{"formula": "(100) HfF4 with one additional HfF4 unit", "case": "added Hf atom (originally bonded to 6 F) carrying 4 Br (the surface has 4 F fewer), 1.52 nm² slab cell", "xc": "r²SCAN+rVV10", "remark": "a state may be metastable", "Bader charge on Hf [e]": 2.41, "sum of the Bader charges of the ligands [e]": -2.21, "outward shift of the Hf atom [Å]": 0.84, "minimum Hf-surface bond length [Å]": 2.16, "number of remaining Hf–surface bonds": 2}